Crystal, Symmetry, Case, Method, Remark, Result
cubic CsPbI3, -, -, GLLB-SC, -, hole mass (harmonic mean over directions) 0.170 m_e
Si3Ge3N8, R3, "neutral N vacancy (next to 3 Ge), 28-atom cell, from the pure elements", PBEsol, -, formation energy 2.63 eV
WAs, I41md, "(110) surface, 4.7 Å film", PBEsol, -, computed band gap 0.00 eV
monoclinic Al5BP6, Cm, "neutral Al self-interstitial, 36-atom host supercell, chemical potentials taken from the elemental phases", PBE+D3(BJ), doubtful: it includes the strain energy of another functional's geometry, formation energy 1.38 eV